Task: estimate the HSE06 on r2SCAN geometries result for a Zn atom (bonded to 5 O at 1.95 to 2.31 Å) in melt-quenched amorphous InGaZnO4 (quench rate 270 K/ps) (defect-free, quenched sample 7) (remark: such values missed their lab check; a learned potential made the glass).
Answer: quadrupole coupling C_Q of ⁶⁷Zn -13.9 MHz